Ir4BiPb3O14 [R-3m, No. 166], neutral V_O by r2SCAN with the RPA's correction → RPA-corrected E_f(V_O) 0.82 eV
Zn2BiLi3O6 [C2/m, No. 12], neutral V_O by r2SCAN+rVV10 with the RPA's correction → RPA-corrected E_f(V_O) 2.16 eV